{"formula": "PbSnGe2F8", "sg": "P1", "xc": "optB88-vdW", "remark": "doubtful: it includes the strain energy of another functional's geometry", "SnGeF4–PbGeF4 mixing energy (P21 endmembers as reference) [meV/atom]": 1.105}